First-principles data

## ferroelectric Pca2_1 Hf0.5Zr0.5O2(111) film sandwiched between Ru(0001) electrodes under short-circuit conditions, 6 cation planes thick, ordered alloy, hcp Ru strained to fit the film, abrupt single-domain model, polarization counted from cubic fluorite, with 1/4 O removed for each outermost cation at its top interface, polarized away from the top interface, at the interface that the polarization points toward
r2SCAN+rVV10 results
remark: not checked against measurements
area-normalised count of contacts from film hafnium to electrode ruthenium: 13.3 per nm²
length of the shortest contact between hafnium in the film and ruthenium in the electrode: 2.98 Å
average contact length d_avg from hafnium in the film to ruthenium in the electrode: 3.29 Å